rev-vdW-DF2//r2SCAN+rVV10 gives the reaction Mo(C6H6)2 → C12H11Mo* + H* (by C-H scission) at a full inhibitor layer of bis(dimethylamino)dimethylsilane (bound by SiMe2(NMe2)2 → SiC4H12N* + C2H6N*; 1.3 per nm²), less one molecule per cell, on clean W(110) surface (1.48 nm² cell) (remark: not checked against measurements; a structure isn't fully relaxed) a TS energy relative to separated reactants of -3.16 eV, a shift of the transition-state energy by the inhibitor, inhibited less uninhibited surface, each at its best site of 0.03 eV and a reaction energy to the adsorbed products, relative to the separated reactants of -3.81 eV.
rev-vdW-DF2 predicts that RuCl(CO)(ads) on RuAl(100) with Al termination has a Bader charge on the adsorbate (net) of -2.12 e, a work-function difference between the surface with and without the adsorbate, one adsorbate per 1.07 nm² of 1.12 eV and a highest harmonic vibrational frequency of the adsorbate of 1826 cm-1.
LAK on r2SCAN geometries gives an In atom (bonded to 5 O and 1 H; to 5 O without the defect; 1.87 Å from the defect) at an O vacancy holding one H (charge -1; as H on metal; the missing O was bonded to 2 In and 1 Ga; nearest metals In at 1.9 Å, In at 2.1 Å, Ga at 2.9 Å, In at 3.1 Å and Ga at 3.2 Å) in amorphous InGaZnO_x (In/Ga/Zn molar ratio 4/2/3) (remark: such values missed their lab check, which had only other elements; a learned potential made the glass; it may ionize in a larger cell; metals trap two of the electrons, and in HSE06 such forms are almost never as stable as charge +1; includes a lasting rearrangement of the glass) a ¹¹⁵In NQCC (C_Q) of 68 MHz.
r²SCAN gives the point defect W_i in wurtzite gallium nitride (net spin 0 μB at charge +4 and 1 μB at charge +3, in a metastable form at charge +3) a generalised configuration coordinate offset ΔQ between the +4 and +3 charge states of 3.82 amu^½ Å and a maximum atomic displacement between charge states +4 and +3 of 0.19 angstrom.
r2SCAN+rVV10 predicts that a free-standing (110) film of 4 cation layers cut from α-PbO2-type (Pbcn) TiO2 (indexed on a 4.5 × 5.5 × 4.9 Å cell, bare) (remark: not checked against measurements; these methods wrongly put other TiO2 phases below rutile) has an excess energy over the rutile-type (P42/mnm) bulk crystal of 351.7 meV per cation and a bulk energy difference ΔE (parent crystal minus P42/mnm rutile) of -26.6 meV per cation.
B2GP-PLYP-D3(BJ)//ωB97X-D3(BJ) predicts that gaseous TaMe⁺ (quartet, cation of: methyltantalum) (remark: the doublet is spin-contaminated, so the true gap may differ much) has a ΔE_el(quartet → doublet) of 0.29 eV.
RPBE predicts that Mo divacancy in Mo in Im-3m (remark: not checked against measurements) has a pair binding energy (positive = bound) for 2 × Mo vacancy of 0.10 eV.
r2SCAN (VASP) gives O interstitial at the (111) CTB in aluminum (Al) in No. 225 a Q_Bader(O), lowest-energy fault site of -1.9 e, a closest oxygen–aluminum contact at the energetically preferred site inside the fault of 1.865 angstrom, a Bader charge of O far from the fault of -1.9 e, a d_min(O–Al) far from the fault of 1.864 angstrom and a relaxation volume Ω_rel in the bulk-like region distant from the fault of 9.4 Å^3.
r²SCAN predicts that Si-site vacancy at the core of the C-core basal 90° partial (Shockley type) in silicon carbide (SiC) in No. 186 (4H polytype, Burgers vector 1/3⟨1-100⟩, line along ⟨11-20⟩, glide plane (0001), core structure: glide set, with the single-period reconstruction, one defect per 12.3 Å of line) (remark: this method missed its lab check in Si; may include the metastable core's own relaxation; a neighbour fills the vacancy at the core or in the bulk) has a binding energy to the dislocation (positive = attractive) for a mid-gap Fermi level, charge state 0 at the core and +1 in the bulk of 3.59 eV, a dislocation binding energy of the defect with charge +2, positive if attractive of 3.02 eV, a dislocation binding energy of the defect with charge +1, positive if attractive of 3.13 eV and a dislocation binding energy of the defect with charge 0, positive if attractive of 4.02 eV.
PBE0-D3(BJ) on r2SCAN+rVV10 geometries predicts that the reaction Si-CH3 + HCl → Si-Cl + CH4 of one molecule with one Si-CH3 bond in organosilicate glass (SiCOH) with one methyl group to three Si (modelled as Si30C10O55H30) (at one 1.84 Å bond picked for a low transition state, with the attacked Si bonded to 3 O and 1 C, and the leaving C to 3 H and 1 Si at angles of 110°, 111° and 112° to the bond) (remark: barely checked against measurements; the glass is a bond-switching model; probably about 0.2 eV too low, to judge by coupled cluster on molecules) has a ΔE‡ (relative to the separated gas molecule and glass) of 1.67 eV and a ΔE‡ relative to the molecule's lowest minimum beside the bond of 2.08 eV.
ωB97M-V//r2SCAN+rVV10 gives the reaction GaCl(g) → GaCl* (adsorption of a growth species) on clean arsenic-terminated silicon (001) surface, 2×1 (2.36 nm² cell) (remark: not checked against measurements) an energy of the adsorbed system relative to the separated surface and adsorbate of -0.30 eV.
rev-vdW-DF2 gives an overlayer of CN on Si-terminated NiSi2(111) (1.15 nm² cell) (remark: not checked against measurements; the surface itself rearranges; at best metastable in rev-vdW-DF2; lies above a mixture of thinner and denser layers in rev-vdW-DF2; may be far too high, as forms that rebuild the surface were set aside) an average formation energy ΔE_form per adsorbed species at 13.0 adsorbates/nm², with gaseous CH4, NH3 and H2 as references of 3.04 eV and an average formation energy ΔE_form per adsorbed species at 13.9 adsorbates/nm², with gaseous CH4, NH3 and H2 as references of 3.03 eV.
optB88-vdW//r2SCAN+rVV10 predicts that an inhibitor layer of 1-hexyne (bound by BuCCH + H* → C6H11*) on amorphous SiO2 surface bearing 4.1 OH groups per nm² (1.45 nm² cell) (remark: r2SCAN+rVV10 missed its lab check on layers' densities and losses; one patch of a glass that a learned potential made; the slab has a lower form; this layer may not form) has a saturation density of molecules, until sites are exhausted or further molecules bind over 0.7 eV more weakly than the first of 3.4 molecules per nm².
scalar-relativistic ωB97M-V gives an isolated pair of neutral Zn and In atoms (lowest electronic state found, head-on collision, by centre-of-mass energy) (remark: not checked against measurements) a minimum internuclear distance at a collision energy of 1 eV of 2.175 angstrom, a minimum internuclear distance at a collision energy of 3 eV of 1.947 angstrom, a minimum internuclear distance at a collision energy of 10 eV of 1.657 angstrom, a minimum internuclear distance at a collision energy of 30 eV of 1.389 angstrom, a minimum internuclear distance at a collision energy of 100 eV of 1.114 angstrom and a minimum internuclear distance at a collision energy of 300 eV of 0.874 angstrom.
PBEsol on HSE06 geometries predicts that interstitial C next to interstitial N in diamond cubic Si in Fd-3m (charge 0, spin 1/2, about Cs symmetry, nucleus: N with 3 Si at 1.72 to 1.77 Å, part of the defect, 2.56 Å from the atom with the most spin) has an isotropic hyperfine parameter A_iso of ¹⁴N of -0.67 MHz, a dipolar hyperfine coupling T of ¹⁴N (A∥ = A_iso + 2T) of 0.12 MHz, a ¹⁴N quadrupole coupling constant e²qQ/h of -1.64 MHz and a N↑ − N↓ in the atom's Voronoi cell of 0.000 electrons.
scalar-relativistic r2SCAN gives an isolated pair of neutral Be and La atoms (lowest electronic state found, the interaction energy over the bare nuclei's repulsion) (remark: not checked against measurements; r2SCAN's free La atom has a configuration that isn't the lowest in CCSD(T)) a Coulomb screening function at an internuclear distance of 0.7 Å of 0.0385, a Coulomb screening function at an internuclear distance of 0.8 Å of 0.0283, a Coulomb screening function at an internuclear distance of 0.9 Å of 0.0212, a Coulomb screening function at an internuclear distance of 1 Å of 0.0159, a Coulomb screening function at an internuclear distance of 1.1 Å of 0.0117 and a Coulomb screening function at an internuclear distance of 1.2 Å of 0.00848.